Formula & Symmetry & System & Theory & Remark & Result \\
\hline
titanium vanadium silicide (TiVSi$_{2}$) & Cmmm & - & RPBE & doubtful & Fermi-surface average of v$_{F}$ 3.310 10⁵ m/s \\
Sr2ZrTiO6 & Amm2 & - & MACE-MPA-0+D3(BJ) (machine-learned potential) & - & volume 13.3 Å3/atom \\
Ca2Mg4PBi3 & P3m1 & - & r2SCAN & - & crystal density 4.990 g/cc; average nearest-neighbor distance ⟨d$_{NN}$⟩ 2.867 angstrom; cell parameter a 4.620 angstrom; cell parameter along the c axis 15.04 angstrom; average P-site bond length (7 nearest neighbors) 2.902 angstrom \\
SnPbGeSi$_{3}$N$_{8}$ & Pm & +2% biaxial strain in the (001) plane & optB88-vdW & - & calculated smallest direct gap 1.263 eV \\
In2PSb & Pmn21 & - & PET-MAD-S 1.6 (machine-learned potential) & - & E$_{form}$ -0.27 eV atom⁻¹ \\
intermetallic NaPb & P4/mmm & - & MACE-MPA-0 (machine-learned potential) & - & lowest Γ-point phonon frequency excluding acoustic modes (imaginary reported as negative) 102.8 cm^-1 \\
barium strontium ruthenium oxide (BaSrRu$_{2}$O$_{6}$) & Amm2 & +1.5% biaxial strain in the (100) plane & PBE & - & magnetic moment 0.14 Bohr magnetons per atom \\
vanadium cadmium nitride (V$_{3}$CdN) & Pm-3m & on the lattice of Ni3CdN & PBE & - & DOS within ~0.2 eV of E$_{F}$ 1.308 states/eV per atom; direction-averaged Drude plasma frequency 3.707 eV; ρ × λ (directional average) 8.167 10⁻¹⁶ Ω m² \\
intermetallic CoAg$_{2}$Al & P3m1 & -0.75% uniaxial strain along [11-20] & PBEsol & doubtful & magnetic moment 0.27 Bohr magnetons per atom \\
V$_{2}$Cr$_{2}$O$_{5}$F$_{7}$ & C2 & - & r2SCAN & - & magnetic moment 0.31 Bohr magnetons per atom \\
yttrium gallium aluminum nitride (YGaAl$_{2}$N$_{4}$) & P3m1 & - & rSCAN & - & calculated E$_{gap}$ 2.66 eV \\
ordered Ge$_{0.25}$Si$_{0.75}$O$_{2}$ & Immm & +4.5% shear strain between [010] and [001] & HSE06 & - & calculated smallest direct gap 5.469 eV \\
GeBi2Te4 & - & sheet, +1.6% uniaxial strain in its plane, at right angles to a shortest lattice vector & PBE & - & valence band maximum below the vacuum level 5.23 eV \\
Ta$_{2}$O$_{5}$ (tantalum(V) oxide) & Pmmn & +2.25% uniaxial strain along [010] & PBE & - & hole effective mass (harmonic mean over directions) 2.160 m₀ \\
Gd2La3Ir2 & C2/c & - & PBE+U & - & maximum site-projected spin moment 7.020 μB \\
ordered MgS$_{0.5}$Se$_{0.5}$ & P4/mmm & -0.75% uniaxial strain along [110] & r2SCAN & without LO-TO splitting & highest-frequency Γ mode without LO–TO splitting 258 cm^-1 \\